Computed values

- tetragonal Ge2 Mn2 Nb1 Zr1 (P4mm): PBEsol density of states N(E) averaged over approximately EF ± 0.2 eV 0.601 states/eV per atom, spin polarization around the Fermi energy -4.70 %, largest local spin magnetic moment μ_spin 2.019 μ_B
- orthorhombic Ba7 S2 Y3 (Cmmm): r²SCAN (remark: doubtful: it includes the strain energy of another functional's geometry) ΔHf -0.48 eV/atom
- orthorhombic Mg1 O3 V1 (Cmcm), (010) biaxial strain, ε = -3%: PBEsol largest local spin magnetic moment μ_spin 0.988 μ_B, median energy of optical transitions 6.516 eV, ⟨σ∥⟩ (tension positive) -6.250 GPa
- monoclinic C₁₃H₉BrN₂O₂Te (P2₁/c): rVV10 (remark: doubtful: the result may have an error that comes from the set-up or the analysis) effective mass of electrons 4.81 m_e
- Mg6FeS6O2 (I4/mmm): PBEsol+SOC largest local spin magnetic moment μ_spin 1.858 μ_B, magnitude of the largest atomic orbital magnetic moment 0.027 μ_B
- monoclinic Lu1 Se4 Ta1 (P2/c): MACE-MPA-0 (machine-learned potential) (remark: without LO-TO splitting) highest-frequency Γ mode without LO–TO splitting 210 cm⁻¹
- orthorhombic Al1 Ga1 (Cmcm), at the lattice parameters of AlSb: LDA calculated VBM–CBM gap 0.00 eV
- trigonal Sb4 Se7 Sn1 (P-3m1): BEEF-vdW cell volume per atom 29.7 Å³ per atom
- monoclinic Au2 Ba3 P4 (C2/m): PET-OMat-S (machine-learned potential) (remark: without LO-TO splitting) highest-frequency Γ mode without LO–TO splitting 379 cm⁻¹
- B2 CoSi: rMS-RPBEl cell volume per atom 10.7 Å³ per atom
- rhombohedral Co4 Fe3 (R3): HSE06 (remark: doubtful: it includes the strain energy of another functional's geometry) ΔHf -0.11 eV/atom
- Ti5Rh4Pt (P4/mmm): PBEsol density of states N(E) averaged over approximately EF ± 0.2 eV 1.150 states/eV per atom, arithmetic mean of the Voigt and Reuss shear moduli 54.13 GPa, Young's modulus E in the Hill approximation 149.4 GPa, elastic stiffness c11 282.7 GPa, elastic stiffness c12 141.8 GPa, elastic stiffness c13 188.6 GPa
- tetragonal Bi1 Ca1 Cs1 (P4/nmm), at a pressure of 3 GPa: PBEsol calculated VBM–CBM gap 1.55 eV
- trigonal Co3 Cu5 Pt4 (P3m1), at the lattice parameters of Co₃Ag₄Cu₅: r²SCAN elastic stiffness c13 97.41 GPa, elastic stiffness c33 245.2 GPa, elastic stiffness c44 27.29 GPa, largest local spin magnetic moment μ_spin 2.126 μ_B, ν (Hill average) 0.350, isotropic aggregate VP 4.303 km/s
- tetragonal Pb4 S1 Te3 (P4/mmm), -1% uniaxial deformation along [001]: GFN1-xTB (tight binding) strain energy 2.862 meV per atom, uniaxial stress (tension positive) -3.278 GPa
- tetragonal Co2 Fe4 Ni1 Pd1 (P4mm), +2% uniaxial deformation along [110]: MACE-MPA-0 (machine-learned potential) (remark: doubtful: it relaxed to a cell whose proportions differ from the given one's by over 8%) cell volume per atom 12.4 Å³ per atom
- tetragonal Cr8 Hf2 Ta1 W1 (P-4m2): PBEsol elastic stiffness c33 347.6 GPa, elastic stiffness c44 92.33 GPa, ν (Hill average) 0.341, isotropic aggregate VP 5.572 km/s, transverse sound velocity vt of the polycrystalline aggregate 2.739 km/s, θD from the mean sound velocity 382.9 K
- cubic Hg3 S4 Zn1 (P-43m), ordered P-43m structure: r²SCAN calculated VBM–CBM gap 0.40 eV
- tetragonal Ca4 Cl1 Sb1 Se2 (I4/mmm): HSE06 bulk modulus K 42 GPa
- C14H14N4Se4 (P-1): HISS calculated VBM–CBM gap 0.62 eV
- trigonal H2 S1 Sr2 (P-3m1): PBEsol extinction coefficient κ (λ = 193 nm) 1.447
- monoclinic Hg5 S8 Zn3 (Pm), at the lattice parameters of Zn₃Cd₅S₈: HSE06 calculated VBM–CBM gap 1.25 eV
- monoclinic Ag2 Ga3 Y2 (C2/m): LDA (remark: doubtful: it includes the strain energy of another functional's geometry) ΔHf -0.50 eV/atom
- trigonal Al5 Ga1 N5 Sb1 (P3m1), +2.25% (0001) biaxial strain, out-of-plane dimension fixed: rev-vdW-DF2 (remark: doubtful: two programs disagree under rev-vdW-DF2) strain energy 14.29 meV per atom
- MnPtTe (R3m), -0.5% uniaxial strain along [1-100]: PBEsol cell volume per atom 20.2 Å³ per atom
- tetragonal Li2 Mg1 S4 Sn1 (I-4): HSE06 crystallographic density Dx 2.666 g/cc, average nearest-neighbor distance 2.416 angstrom, lattice constant a 5.673 angstrom, cell length c 11.04 angstrom, ⟨d⟩ from the Sn site to its 4 NNs 2.397 angstrom
- tetragonal Cr4 Ga1 Tl1 (P4/nmm): PET-OMat-S (machine-learned potential) (remark: doubtful: it relaxed to a cell whose proportions differ from the given one's by over 8%) elastic stiffness c44 61.60 GPa, ν (Hill average) 0.100, isotropic aggregate VP 3.650 km/s, transverse sound velocity vt of the polycrystalline aggregate 2.433 km/s, θD from the mean sound velocity 323.3 K
- rhombohedral Mo2 W5 (R-3m): PBEsol bulk modulus K 310 GPa
- orthorhombic Ba2 Nb1 O6 Sc1 (Amm2), (010) biaxial strain, ε = -4.5%: WC directional harmonic mean hole mass ⟨1/mh*⟩⁻¹ 0.801 m_e
- tetragonal F8 Na2 U1 (I4/mmm): r²SCAN ΔHf -3.35 eV/atom
- ZrNi2Ge (P63/mmc): vdW-DF-cx density of states N(E) averaged over approximately EF ± 0.2 eV 0.723 states/eV per atom
- monoclinic Mo3 Nb1 Ta1 Ti1 (P2₁/m): LDA (remark: doubtful: it includes the strain energy of another functional's geometry) relative energy E_rel (reference: P2/m ordering) -1.991 meV per atom